First-principles data

Within DFT (PBEsol), a neutral titanium-on-aluminum antisite (Ti_Al) in Al2NTi6 [P-3m1] (27-atom cell, from the pure elements) is found to have a formation energy of 1.4 eV.
A neutral indium-on-antimony antisite (In_Sb) (site 2 of 5) in Al3In3PSb5 [P3m1] (36-atom cell, from the pure elements) was studied in DFT-LDA (remark: doubtful: it includes the strain energy of another functional's geometry), where its formation energy equals 1.8 eV.
Within PET-OMat-S (machine-learned potential), a neutral silver monovacancy (V_Ag) in AgCl3Mg [P2_1/m] (40-atom cell, from the pure elements) is found to have a formation energy of 0.4 eV.
A neutral antimony monovacancy (V_Sb) in In3La10Sb3 [P-62m] (32-atom cell, from the pure elements) was studied in DFT (PBEsol), where its formation energy equals 3.7 eV.
A neutral platinum monovacancy (V_Pt) in Mg4Pt2Y [P4_2/mnm] (28-atom cell, from the pure elements) was studied in r2SCAN meta-GGA, where its formation energy equals 2.9 eV.
Within DFT (PBEsol), a neutral Hf vacancy in ScHfN2 [R-3m] (28-atom cell, from the pure elements) is found to have a formation energy of 4.0 eV.
Within DFT (PBEsol), a neutral Ag vacancy in Y2CrAgC [P4/mmm] (30-atom cell, from the pure elements) is found to have a formation energy of 1.6 eV.
Within DFT (PBEsol), a neutral titanium-on-aluminum antisite (Ti_Al) in Al2CuFePt2Ti2 [P-4m2] (32-atom cell, from the pure elements) is found to have a formation energy of 0.9 eV.